Calculated properties

r²SCAN gives a neutral Li interstitial in Rb2RhF6 [P-3m1] (27-atom cell, from the pure elements) a defect formation energy of -4.05 eV.

r²SCAN gives a neutral Mg antisite on the Ge site (MgGe) in antifluorite Mg2Ge [Fm-3m] (24-site supercell, μ_Ge at the Ge-rich limit) a defect formation energy of 3.75 eV.

PBEsol predicts that a neutral missing Te atom (VTe) (site 2 of 5) in Mg2Cd4SeTe5 [Pmm2] (pure-element reservoirs, 24-atom supercell) has a defect formation energy of 2.73 eV.

PET-MAD-S 1.6 (machine-learned potential) gives a neutral Mg antisite on the Si site (MgSi) (site 1 of 2) in Mg2Si [P-62m] (54-site supercell, μ_Mg at the Mg-rich limit) a defect formation energy of 2.12 eV.

HSE06 predicts that a neutral Nb antisite on the Al site (NbAl) (site 1 of 4) in NbMoCoAl9 [P312] (pure-element reservoirs, 36-atom supercell) (remark: doubtful: it includes the strain energy of another functional's geometry) has a defect formation energy of -2.26 eV.

PBEsol gives a neutral Te vacancy (next to 3 Cd and 3 Pb) in Pb2CdTe3 [P-3m1] (24-atom cell, from the pure elements) a defect formation energy of 1.80 eV.

OFR2 predicts that a neutral missing Ru atom (VRu) in LiSr2RuO6 [Fm-3m] (pure-element reservoirs, 40-atom supercell) (remark: doubtful: it includes the strain energy of another functional's geometry) has a defect formation energy of 12.60 eV.

AM05 predicts that a neutral Ag antisite on the I site (AgI) (site 2 of 2) in AgGaBr2I2 [P1] (pure-element reservoirs, 30-atom supercell) (remark: doubtful: it includes the strain energy of another functional's geometry) has a defect formation energy of 1.98 eV.

PET-OMat-S (machine-learned potential) predicts that a neutral missing Ta atom (VTa) (6-fold site) in Ta2WN3 [P3] (pure-element reservoirs, 36-atom supercell) has a defect formation energy of 1.54 eV.

r²SCAN predicts that a neutral missing S atom (VS) (site 3 of 4) in Zn8S4Se3Te [P3m1] (pure-element reservoirs, 48-atom supercell) has a defect formation energy of 4.11 eV.

HSE06 predicts that a neutral Al antisite on the Ga site (AlGa) in Y2Ga3Al3 [R-3m] (pure-element reservoirs, 32-atom supercell) (remark: doubtful: it includes the strain energy of another functional's geometry) has a defect formation energy of 0.11 eV.

r²SCAN predicts that a neutral missing Rh atom (VRh) in Zr4RuRh [P4/mmm] (pure-element reservoirs, 24-atom supercell) has a defect formation energy of 2.36 eV.

MACE-MPA-0 (machine-learned potential) gives a neutral missing Pb atom (VPb) (site 1 of 2) in MgPb3S4 [R-3m] (pure-element reservoirs, 32-atom supercell) a defect formation energy of 1.50 eV.

r²SCAN gives a neutral missing Ba atom (VBa) (site 1 of 3) in Ba7Au2In2 [C2/m] (pure-element reservoirs, 33-atom supercell) a defect formation energy of 1.46 eV.

PBEsol gives a neutral Sb antisite on the As site (SbAs) (site 4 of 5) in Ga2Al6As5Sb3 [Cm] (pure-element reservoirs, 48-atom supercell) (remark: doubtful: it relaxed to a cell whose proportions differ from the given one's by over 8%) a defect formation energy of 0.57 eV.

r2SCAN+rVV10 predicts that a neutral S antisite on the Ag site (SAg) in SrLaAgS2Te [Cmcm] (pure-element reservoirs, 36-atom supercell) has a defect formation energy of 1.45 eV.

TM gives a neutral Ag antisite on the In site (AgIn) (next to 3 Ag and 6 In) in Au3Ag3In2 [P3m1] (pure-element reservoirs, 32-atom supercell) (remark: doubtful: it includes the strain energy of another functional's geometry) a defect formation energy of -0.28 eV.

r2SCAN+rVV10 gives a neutral Sn-on-Ge antisite in Sn7Ge2Si7 [P2] (32-atom cell, from the pure elements) (remark: doubtful: it includes the strain energy of another functional's geometry) a defect formation energy of 0.03 eV.

PET-MAD-S 1.6 (machine-learned potential) predicts that a neutral Pd antisite on the Pt site (PdPt) in Ca2PtPd3Al4 [P-4m2] (pure-element reservoirs, 40-atom supercell) has a defect formation energy of 0.68 eV.

PBEsol predicts that a neutral Ga self-interstitial (Ga_i) in MgZn6Ga2 [Immm] (pure-element reservoirs, 27-atom supercell) has a defect formation energy of 0.36 eV.

PET-MAD-S 1.6 (machine-learned potential) predicts that a neutral Y vacancy (5-fold site) in Y8NSe3S3 [R-3m] (30-atom cell, from the pure elements) has a defect formation energy of 1.28 eV.

rev-vdW-DF2 gives a neutral missing S atom (VS) (site 1 of 3) in NbPtS3Se [Pm] (pure-element reservoirs, 24-atom supercell) a defect formation energy of 1.42 eV.

PET-OMAD-S (machine-learned potential) gives a neutral Sn self-interstitial (Sn_i) in Cs2SnZn2Te4 [P-1] (pure-element reservoirs, 27-atom supercell) a defect formation energy of 1.68 eV.

HSE06 gives a neutral missing Zn atom (VZn) (site 1 of 2) in MgZn6O7 [R3] (pure-element reservoirs, 28-atom supercell) (remark: doubtful: it includes the strain energy of another functional's geometry) a defect formation energy of 7.24 eV.

HSE06 gives a neutral Se antisite on the Ag site (SeAg) in Ag2SbTe2Se [Cm] (pure-element reservoirs, 36-atom supercell) (remark: doubtful: it includes the strain energy of another functional's geometry) a defect formation energy of 0.39 eV.

SevenNet-0 (machine-learned potential) predicts that a neutral Cu-on-Ce antisite defect in tetragonal Cu2CeSi2 [I4/mmm] (25-atom cell, from the pure elements) has a defect formation energy of 3.81 eV.

r²SCAN predicts that a neutral O vacancy (next to 3 Ga and 1 Sc) in Sc2Ga2GeO8 [C2/m] (26-atom cell, from the pure elements) has a defect formation energy of 5.27 eV.

SevenNet-0 (machine-learned potential) predicts that a neutral Ni vacancy in CaNi3Al2 [P6/mmm] (36-atom cell, from the pure elements) has a defect formation energy of 1.43 eV.

LDA gives a neutral Al vacancy (4-fold site) in ScNi2Al3 [P63/mmc] (48-atom cell, from the pure elements) (remark: doubtful: it includes the strain energy of another functional's geometry) a defect formation energy of 2.19 eV.

PBEsol gives a neutral missing Y atom (VY) (14-fold site) in Y4Rh3Au [P4/mmm] (pure-element reservoirs, 32-atom supercell) a defect formation energy of 3.15 eV.

optB88-vdW gives a neutral Sb vacancy (site 1 of 3) in Ba2Pd3AgSb4 [P-4m2] (30-atom cell, from the pure elements) (remark: doubtful: it includes the strain energy of another functional's geometry) a defect formation energy of 1.29 eV.

PET-MAD-S 1.6 (machine-learned potential) predicts that a neutral Ti antisite on the Al site (TiAl) (11-fold site) in TiIrAl5 [P4/mmm] (pure-element reservoirs, 28-atom supercell) has a defect formation energy of 0.15 eV.